Relaxed structures from a DFT study of a Ga dangling bond (backed by three N) near the interface of Si3N4 on the polar faces of Al0.25Ga0.75N

They can include metastable forms and reference structures, such as a clean host or a free molecule. Learned potentials proposed many of the starting structures, and made any amorphous part.

A reaction's end (Al20Ga55H21N146Si50), relaxed in HSE06:
292
Lattice="11.4786 0 0 -0.4415 11.4701 0 -0.3003 -0.2072 23.7841" pbc="T T T"
H 7.304 10.325 0.022
N 10.199 1.203 0.475
N 0.039 6.635 0.532
N 9.175 4.411 0.677
N 6.992 1.984 0.803
N 3.832 2.718 0.831
N 0.751 3.525 0.836
N 6.09 5.03 0.763
N 2.123 8.906 0.847
N 10.564 9.687 0.832
N 4.306 11.079 0.771
N 8.306 7.378 0.919
N 5.245 8.048 0.914
N 1.638 0.42 0.957
N 3.099 5.811 0.967
N 7.473 10.426 1.01
Ga 8.745 2.501 1.245
Ga 10.141 7.864 1.334
Al 9.253 10.975 1.326
Ga 6.538 0.277 1.424
Ga 3.364 0.897 1.437
Al 0.406 1.681 1.357
Ga 5.688 3.194 1.398
Ga 10.952 4.876 1.392
Ga 7.835 5.578 1.438
Ga 1.787 7.057 1.373
Al 0.84 10.195 1.428
Ga 2.579 4.097 1.457
Al 4.765 6.274 1.451
Ga 6.988 8.636 1.546
Ga 3.901 9.334 1.499
N 9.228 10.943 3.243
N 0.36 1.76 3.273
N 8.795 2.519 3.254
N 10.964 4.852 3.305
N 10.104 7.849 3.294
N 0.862 10.085 3.335
N 6.526 0.209 3.372
N 3.495 0.961 3.384
N 5.663 3.326 3.358
N 2.575 4.059 3.405
N 7.829 5.553 3.362
N 4.829 6.337 3.37
N 1.732 7.122 3.369
N 3.897 9.328 3.423
N 6.949 8.62 3.454
Ga 1.689 0.454 3.924
Ga 10.102 1.248 3.948
Ga 7.001 2.015 3.927
Ga 9.203 4.291 3.949
Al 3.042 5.839 3.91
Ga 10.549 9.654 3.937
Ga 3.904 2.759 3.99
Ga 0.801 3.524 3.962
Al 6.091 5.064 3.967
Ga -0.033 6.613 3.99
Ga 8.332 7.348 3.976
Al 5.216 8.087 4.016
Al 2.139 8.862 4.002
Ga 7.453 10.442 3.975
Ga 4.345 11.15 4.041
N 3 5.858 5.836
N 1.7 0.47 5.899
N 10.104 1.233 5.901
N 6.993 1.957 5.9
N 3.897 2.759 5.936
N 0.77 3.547 5.916
N 9.252 4.303 5.899
N 6.112 5.055 5.85
N -0.032 6.563 5.939
N 8.338 7.368 5.911
N 5.192 8.139 5.896
N 2.164 8.863 5.903
N 10.539 9.66 5.889
N 7.421 10.463 5.928
N 4.366 11.138 5.991
Al 6.542 0.217 6.546
Ga 8.765 2.501 6.516
Ga 5.683 3.269 6.511
Ga 2.562 4.07 6.497
Al 10.982 4.805 6.522
Ga 7.878 5.565 6.493
Ga 4.774 6.327 6.508
Al 1.72 7.103 6.485
Ga 10.115 7.88 6.532
Ga 6.977 8.65 6.505
Al 3.895 9.375 6.533
Ga 9.211 10.924 6.548
Ga 3.456 0.97 6.58
Ga 0.393 1.741 6.573
Ga 0.835 10.16 6.561
N 10.99 4.792 8.418
N 7.835 5.561 8.428
N 1.72 7.104 8.374
N 6.948 8.63 8.447
N 3.921 9.338 8.423
N 6.521 0.216 8.454
N 0.432 1.702 8.548
N 8.76 2.5 8.459
N 5.655 3.301 8.464
N 2.598 4.039 8.45
N 4.827 6.318 8.467
N 10.108 7.916 8.472
N 0.853 10.209 8.536
N 9.21 10.921 8.498
N 3.434 1.031 8.552
Al 3.911 2.816 9.011
Ga 9.198 4.31 9.027
Al 6.117 5.044 9.042
Ga -0.042 6.605 9.023
Ga 8.316 7.365 9.013
Al 5.225 8.092 9.022
Ga 10.098 1.237 9.118
Ga 6.98 1.998 9.092
Ga 0.846 3.522 9.129
Ga 3.018 5.834 9.082
Ga 2.151 8.861 9.104
Ga 7.423 10.413 9.089
Ga 4.289 11.142 9.128
Al 1.744 0.464 9.233
Ga 10.558 9.7 9.185
N 3.928 2.996 10.913
N 6.141 4.998 10.936
N -0.028 6.634 10.948
N 8.34 7.375 10.921
N 5.226 8.05 10.907
N 9.191 4.304 10.951
N 2.958 5.881 11.033
N 7.431 10.404 11.05
N 10.072 1.293 11.062
N 7.026 1.964 11.066
H 3.576 2.072 11.139
N 0.823 3.5 11.13
N 2.164 8.796 11.07
N 4.257 10.979 11.058
N 1.694 0.434 11.152
N 10.533 9.736 11.203
Ga 10.958 4.858 11.526
Ga 6.442 0.138 11.596
Al 8.784 2.569 11.579
Ga 5.707 3.242 11.645
Ga 7.865 5.618 11.58
Ga 4.791 6.257 11.553
Ga 10.086 7.887 11.602
Ga 6.983 8.59 11.564
Al 3.932 9.204 11.581
Al 0.37 1.697 11.666
Al 1.651 7.084 11.672
Ga 2.56 4.14 11.798
Ga 0.902 10.092 11.825
Ga 9.123 11.026 11.755
Ga 3.434 0.536 12.443
H 0.209 1.538 13.245
N 6.098 -0.032 13.432
N 8.931 2.942 13.384
N 10.793 5.192 13.455
N 8.076 5.762 13.495
N 5.013 6.084 13.451
N 1.378 7.164 13.548
N 9.983 7.806 13.496
N 6.973 8.263 13.451
N 4.056 8.656 13.548
N 5.564 3.136 13.717
N 2.94 4.278 13.663
N 9.019 0.001 13.813
N 1.601 9.847 13.805
H -0.023 4.527 13.88
Si 9.147 4.558 13.931
H 4.279 9.592 13.921
H 6.532 3.377 13.958
Si 8.389 7.402 14.009
Si 5.488 7.593 14.042
Si -0.225 6.834 14.117
Si 4.547 4.64 14.215
H 0.442 2.649 14.305
Si 2.388 8.34 14.313
Si 5.562 1.313 14.423
H 9.322 10.983 14.359
Si 6.957 11.184 14.499
Si 8.825 1.722 14.566
N 0.549 3.383 15.016
N 7.237 1.383 15.13
Si 2.168 3.898 15.131
Si 0.901 10.6 15.11
N 1.523 0.801 15.379
N 10.677 10.642 15.526
N 9.199 4.312 15.598
N 3.368 2.737 15.704
N 8.458 7.847 15.716
N 4.649 0.454 15.776
N 10.09 1.832 15.766
N 5.685 7.646 15.754
N 6.589 10.174 15.8
N 4.697 4.828 15.946
N -0.393 6.782 15.868
Si 10.61 3.452 16.028
N 2.807 8.043 16.005
Si -0.104 0.803 16.13
Si 3.022 1.176 16.142
H 9.037 5.103 16.204
N 1.941 5.248 16.257
Si 7.03 8.582 16.294
Si 9.8 7.577 16.75
Si 4.37 7.924 16.747
N 1.283 10.016 16.746
Si 4.53 3.338 16.841
Si 5.266 10.86 16.783
H 6.398 2.039 16.913
Si 0.484 5.745 17.008
Si 3.436 5.389 17.056
Si -0.368 10.194 17.148
Si 2.508 9.157 17.447
N 4.241 9.568 17.383
N 11.06 4.21 17.469
N 5.683 2.35 17.576
H 6.807 6.048 17.701
N 2.584 1.357 17.787
N 10.296 8.911 17.788
N -0.151 0.309 17.855
N 9.398 6.428 17.946
N 6.841 0.118 18.036
N 4.049 6.699 17.951
N 7.077 8.763 18.01
N 3.494 4.002 18.06
H 2.023 0.623 18.189
N 0.599 6.744 18.44
H 8.742 2.141 18.525
Si 7.928 5.992 18.654
Si 7.364 10.357 18.732
Si 2.67 2.729 18.797
Si 10.059 3.889 18.908
Si 5.902 1.279 19.009
N 9.648 2.207 18.979
N 8.353 4.428 19.202
Si 10.565 6.512 19.23
N 2.106 8.843 19.183
Si 10.361 0.682 19.275
N 8.973 10.67 19.354
Si 10.105 9.296 19.487
Si 6.497 8.122 19.572
Si 4.269 6.278 19.672
N 4.977 -0.064 19.812
N 1.298 3.03 19.826
Si 1.599 7.264 19.786
N 10.929 4.977 19.934
N 3.81 2.294 19.981
N 5.42 4.906 20.028
N 2.559 5.86 20.125
N 7.495 6.859 20.105
N 4.89 7.924 20.122
N 6.393 2.485 20.223
N 9.893 7.774 20.17
N 6.636 9.751 20.172
Si 7.101 4.054 20.295
N 2.136 0.319 20.36
N -0.028 9.889 20.435
Si 1.716 10.062 20.423
Si 1.123 4.658 20.469
Si 4.891 3.367 20.612
Si 3.769 0.732 20.655
Si 4.781 9.741 20.653
Si 1.126 1.599 20.906
N 10.987 0.934 20.998
H -0.386 10.7 20.952
Si 8.689 7.372 21.321
H 0.147 8.221 21.347
N 0.693 7.362 21.398
N 3.138 9.889 21.518
Si 7.26 10.088 21.769
N 8.374 0.272 22.023
N 7.345 4.321 22.034
N 0.771 4.828 22.183
N 9.543 6.028 22.213
N 8.197 8.739 22.178
H 7.569 0.82 22.345
N 4.065 0.94 22.332
N 4.506 3.642 22.268
N 5.529 10.148 22.255
Si 9.811 1.253 22.377
N 1.665 2.296 22.395
N 10.107 3.032 22.383
H 5.46 6.138 22.392
Si -0.17 6.238 22.493
Si 8.956 4.403 22.688
Si 5.761 4.749 22.791
Si 4.051 10.828 22.805
Si 3.419 2.412 22.895
Si 0.366 3.348 22.896
H 1.892 8.691 23.611
H 10.217 9.466 23.594
H 7.953 7.34 23.695
H 4.975 7.897 23.68
